Calculated properties

compound	symmetry	system	method	remark	result
monoclinic ZrO2	P21/c	Ti on Zr's site next to a vacancy of O, charge -1, spin 1/2, on the O site with 3 Zr at a mean 2.09 Å, about C1 symmetry, nucleus: O with 3 Zr at 2.12 to 2.26 Å and 1 Ti at 2.18 Å, 2.18 Å from the atom with the most spin	r²SCAN on HSE06 geometries	the sign means little, as η is near 1	e²qQ/h for ¹⁷O 0.72 MHz
gaseous InMe(acac)	-	name: (acetylacetonato)(methyl)indium	binary-encounter-Bethe (BEB) theory on G0W0 levels//ωB97X-D3(BJ)	this method missed its lab check	maximum total EI cross section 23.7 Å²
hydroxylated α-cristobalite SiO2(101) (single silanols, 4.9 OH/nm²)	-	reaction Sn-O-H* + ZrCl4 → Sn-O-ZrCl3* + HCl (next cycle's ligand exchange; following O-H* + SnCl4 → O-SnCl3* + HCl and then O-SnCl3* + H2O → O-SnCl2(OH)* + HCl and then O-SnCl2(OH)* + H2O → O-SnCl(OH)2* + HCl and then O-SnCl(OH)2* + H2O → O-Sn(OH)3* + HCl; the grafted Sn is bonded to one O and one OH of the surface), computational cell spanning 1.63 nm^2	HSE06-D3(BJ)//r²SCAN+rVV10	not checked against measurements; the starting surface has a lower form	reaction energy from separated reactants to separated products -0.42 eV; reaction energy at the best site found, after byproduct desorption and relative to the separated reactants -0.67 eV; reaction energy ΔE from non-interacting reactants to adsorbed products, desorption not included -0.81 eV; energy change on desorption of the product molecule (adsorbed → gas) 0.39 eV
w-aluminium nitride	-	H in an interstitial position paired with substitutional Be on the Al site (H(i)–Be(Al)), charge -1, spin 1/2, about Cs symmetry, nucleus: N with 1 Be at 1.86 Å, 3 Al at 1.87 to 1.91 Å and 1 H at 2.01 Å, 2.01 Å from the atom with the most spin, mean of 2 alike	r²SCAN on HSE06 geometries	this charge is never the stable one	e²Qq/h (¹⁴N) 0.36 MHz; integrated spin magnetization in the atom's Voronoi volume 0.090 electrons
In-Ga-Zn oxide (amorphous, 1:2:1 metal atomic ratio)	-	O atom (bonded to 1 In and 3 Zn; 3.52 Å from the defect) at an O vacancy (charge 0; the missing O was bonded to 2 In, 1 Ga and 1 Zn; nearest metals Zn at 1.7 Å, In at 2.1 Å, In at 2.1 Å, Ga at 2.5 Å and In at 3.3 Å)	LAK on r²SCAN geometries	such values missed their lab check; a learned potential made the glass	oxygen-17 quadrupolar coupling C_Q 2.34 MHz
wurtzite gallium(III) nitride	-	substitutional B on the Ga site paired with substitutional As on the N site (B(Ga)–As(N)), charge +1, spin 1/2, about Cs symmetry, nucleus: N with 4 Ga at 1.93 to 1.96 Å, 3.38 Å from the atom with the most spin, mean of 2 alike	r²SCAN on HSE06 geometries	-	e²Qq/h (¹⁴N) 0.37 MHz; integrated spin magnetization in the atom's Voronoi volume 0.040 electrons
In-Ga-Zn oxide (amorphous, 1:4:1 metal atomic ratio)	-	O atom (bonded to 3 Ga; 3.60 Å from the defect) at an O vacancy (charge +2; the missing O was bonded to 2 Ga and 1 Zn; nearest metals Ga at 2.3 Å, Zn at 2.4 Å, Ga at 2.6 Å, Ga at 3.5 Å and Ga at 3.6 Å)	HSE06 on r²SCAN geometries	such values missed their lab check; a learned potential made the glass	oxygen-17 quadrupolar coupling C_Q 5.90 MHz
rutile SnO2, clean (110) surface	-	ordered monolayer of the alcohol C8H18O (R-OH → RO* + H*, R = octyl, H* on a surface anion), packing density 4.66 molecules/nm², 2 per supercell	optB88-vdW on rev-vdW-DF2 geometries	this kind of calculation missed its lab check; sensitive to the slab's thickness; such changes were mostly too negative; protons moved, so the layer isn't quite the equation's product	ΔWF upon coating (vacuum-level offset, band bending not included) -2.01 eV
bare Au(111) substrate	-	ordered monolayer of the sulfonic acid C18H38O3S (R-SO3H → RSO3* + ½ H2, R = octadecyl), packing density 4.58 molecules/nm², 1 per supercell	optB88-vdW on rev-vdW-DF2 geometries	not checked against measurements; without the herringbone reconstruction	reaction energy per molecule relative to the uncoated surface and gas-phase molecules (negative = favorable) -2.34 eV
clean α-Al2O3(0001)	-	surface O atom (bonded to 3 Al, and to Al of the adsorbate; 0.2 Å below the adsorbate-free surface's top heavy atom; one of 3 alike) beside intact adsorbed AlMeCl2, surface coverage 0.73 nm⁻²	PBEsol ΔSCF on r²SCAN+rVV10 geometries	its lab check passed, but had no case like this	O 1s core ionization energy (relative to the vacuum level of the surface with no adsorbate, calibrated using one experimental peak) 536.55 eV; binding energy offset of the oxygen 1s photoemission peak from the substrate's own peak 1.09 eV
amorphous-phase Ga2O3	-	Ga atom (bonded to 6 O; 3.94 Å from the defect) at interstitial H (charge -1; as H on metal; nearest metals Ga at 1.7 Å, Ga at 1.8 Å, Ga at 2.6 Å, Ga at 2.9 Å and Ga at 3.2 Å)	r2SCAN	not checked against measurements; a learned potential made the glass; usually not the lowest form at this charge; without the cell's charged background, about 0.2 eV higher per unit of positive charge; with the core hole its sign may differ	initial-state ΔBE(Ga 1s) vs. the Ga mean in the defect-free film -0.15 eV; ΔEB(Ga 1s, initial state) with respect to the same site in the defect-free cell -0.25 eV
non-crystalline In-Zn oxide of metal composition In:Zn = 1:2	-	In atom (bonded to 5 O; to 6 O without the defect; 2.50 Å from the defect) at an O vacancy holding one H (charge +1; as H on metal; the missing O was bonded to 2 In and 2 Zn; nearest metals Zn at 2.0 Å, In at 2.1 Å, Zn at 2.1 Å, In at 2.5 Å and Zn at 2.9 Å)	r2SCAN	not checked against measurements; a learned potential made the glass; without the cell's charged background, about 0.2 eV higher per unit of positive charge; with the core hole its sign may differ	initial-state ΔBE(In 1s) vs. the In mean in the defect-free film 0.24 eV; ΔEB(In 1s, initial state) with respect to the same site in the defect-free cell 0.26 eV
gas-phase ligand exchange Sb(N(CH3)2)3 + Zn(C2H5)2 → Sb(N(CH3)2)2(C2H5) + Zn(N(CH3)2)(C2H5)	-	-	PBE0-D3(BJ)//ωB97X-D3(BJ)	not checked against measurements	molar reaction enthalpy ΔrH at T = 298 K -8.0 kJ mol⁻¹
slab of Si(110) whose top-layer atoms are each capped with one H	-	etch step H2O2(g) → H2O (near the surface, with no covalent bond to it) + O (on the site's own Si and its neighbour Si), with the surface's Si-Si (the named bond) parted (the first reaction of H2O2 near the Si-Si chain bond of (*Si)(*SiH)2SiH), lateral cell size: 1.25 nm²	transition-state theory on RPBE//r²SCAN+rVV10	r2SCAN+rVV10 missed its lab check on barriers; another bond may react more easily	log10 reaction rate (s⁻¹ per free site, from gas, 1 Torr, 25 °C) -11.4; log10 reaction rate (s⁻¹ per free site, from gas, 1 Torr, 250 °C) -5.1; log10 reaction rate (s⁻¹ per free site, from gas, 1 Torr, 600 °C) -1.5
shorted FeCAP made of (001)-oriented Pca21 Hf0.5Zr0.5O2 and (111)-oriented, titanium-terminated TiN electrodes	-	8 cation planes thick, ordered alloy, rock-salt TiN strained to fit the film, abrupt single-domain model, polarization counted from cubic fluorite, polarized from bottom to top, with one added H atom between cation planes 1 and 2 from the bottom, one per 79 Å², neutral cell	r²SCAN+rVV10	not checked against measurements; the defect may be spread over several sites; the film became distorted at an interface	added-H formation energy with H2 at 0 K as reference, no corrections 0.16 eV; ΔNe (Bader, defect to bottom electrode's own atoms) -0.27; net electrons gained by the top electrode's host atoms from the defect (QTAIM) -0.02; Bader charge of the added H -0.55 e
In-Ga-Zn oxide (amorphous, 3:1:1 metal atomic ratio)	-	Ga atom (bonded to 5 O; 3.29 Å from the defect) at interstitial H (charge -1; as H on metal; nearest metals In at 1.9 Å, In at 1.9 Å, Ga at 3.2 Å, Ga at 3.3 Å and Ga at 3.3 Å)	r2SCAN	such values missed their lab check; a learned potential made the glass; usually not the lowest form at this charge	⁷¹Ga quadrupolar coupling constant C_Q -20.0 MHz; EFG asymmetry parameter η 0.44
amorphous In-Zn oxide (In:Zn = 5:1)	-	In atom (bonded to 5 O at 2.10 to 2.37 Å), defect-free, quenched sample 6	HSE06 on r²SCAN geometries	such values missed their lab check, which had only other elements; a learned potential made the glass	C_Q(¹¹⁵In) 296 MHz
cyclo-CCCHCHCH adsorption structure on Pt(111)	-	-	rev-vdW-DF2	-	shortest interfacial C–Pt bond, adsorbate C to surface Pt 2.01 Å; maximum C-C bond length within the adsorbate 1.50 Å; intra-adsorbate C–H bond length 1.09 Å
chlorinated monoclinic HfO2(-111), with 2.3 terminal Cl and 6.9 bridging Cl per nm²	-	one impact of a neutral 15 eV Ar atom, incident along the normal, aimed at a point 0.1 Å from the middle of the widest gap between the top atoms, on a line that passes 0.14 Å from O 0.6 Å below the top and 1.89 Å from Hf 0.1 Å below the top, slab at 0 K, at the moment of the greatest force on the projectile	r2SCAN	not checked against measurements; one trajectory, not a mean	potential energy V (zero for the slab at rest with the projectile far away) 8.71 eV
gas-phase reaction (C5H5)Ta(CO)4 + HCOOH → Ta(HCOO)(CO)4 + C5H6	-	-	transition-state theory with Eckart tunneling on PW6B95-D3(BJ)//ωB97X-D3(BJ)	the same calculation in ωB97M-V missed its lab check on rates	log10 of the high-pressure-limit rate constant (cm³ molecule⁻¹ s⁻¹) at 100 °C -35.9; log10 of the high-pressure-limit rate constant (cm³ molecule⁻¹ s⁻¹) at 200 °C -31.6; log10 of the high-pressure-limit rate constant (cm³ molecule⁻¹ s⁻¹) at 300 °C -28.7; log10 of the high-pressure-limit rate constant (cm³ molecule⁻¹ s⁻¹) at 400 °C -26.7
non-crystalline Ga-Zn oxide of metal composition Ga:Zn = 2:1	-	Ga atom (bonded to 4 O; 3.35 Å from the defect) at interstitial H (charge +1; as a hydroxyl; nearest metals Ga at 2.5 Å, Ga at 2.6 Å, Ga at 2.7 Å, Zn at 2.9 Å and Ga at 2.9 Å)	r2SCAN	not checked against measurements; a learned potential made the glass; includes a lasting rearrangement of the glass; without the cell's charged background, about 0.2 eV higher per unit of positive charge; with the core hole its sign may differ	initial-state ΔBE(Ga 1s) vs. the Ga mean in the defect-free film 0.11 eV; ΔEB(Ga 1s, initial state) with respect to the same site in the defect-free cell 0.16 eV
a free-standing (001) film of 6 cation layers cut from antipolar orthorhombic (Pbca) HfO2	-	indexed on a 10.0 × 5.2 × 5.0 Å cell, bare, doped with 2 Al for Hf and 1 O vacancy per 52 Å² cell, dopants in the second cation layer	one-shot HSE06 on r²SCAN+rVV10 orbitals and geometries	not checked against measurements; includes a move of the O vacancy to the surface	dissolution energy of α-Al₂O₃ in the host, with monoclinic HfO2 expelled 0.269 eV per Al
anatase TiO2 with 1 Zn for Ti and 2 Sb for Ti in 16 formula units	-	lowest arrangement found, stress-free, space group C2, the ideal anatase cell's axes a ≤ b	r²SCAN+rVV10	not checked against measurements; includes local shifts around the defects	polar displacement parallel to a averaged over titanium sites 0.010 Å; average b-axis polar displacement of titanium atoms 0.010 Å; mean polar off-centring of titanium along the c axis 0.000 Å; ionic polarization calculated from formal charges 1.7 μC/cm²
HF2⁻-mediated scission of the Si–As bond in Si(OH)3–AsH2 in water (Si:As cluster model)	-	explicit solvation by 3 further H2O, 1 mol dm⁻³ etchant, by an associative mechanism	r²SCAN-D4/SMD//B3LYP-D4	this method missed its lab check	G_rel of intermediate 2 after bond scission and attachment of a new group to the center (25 °C, reference: separated reactants) -3.7 kJ mol⁻¹; G_rel of the 3rd TS (H transfer, T = 25 °C, zero at separated reactants) -7.4 kJ mol⁻¹